Calculated properties

With PET-OMAD-S (machine-learned potential), we obtain for CuW2 (Fmmm, No. 69) (remark: without LO-TO splitting) a highest phonon wavenumber at q = 0 (without LO–TO splitting) of 226 cm⁻¹.
Calculations on Hf4O (Pm-3m, No. 221) with PBEsol (remark: without LO-TO splitting) yield a highest phonon wavenumber at q = 0 (without LO–TO splitting) of 465 cm⁻¹.
With PBEsol, we obtain for GaNi2Ta2 (Cmmm, No. 65) (remark: without LO-TO splitting) a highest phonon wavenumber at q = 0 (without LO–TO splitting) of 309 cm⁻¹.
With rVV10, we obtain for PtS3Se3Sn2 (Cm, No. 8) (at a pressure of 2 GPa) (remark: without LO-TO splitting) a highest phonon wavenumber at q = 0 (without LO–TO splitting) of 306 cm⁻¹.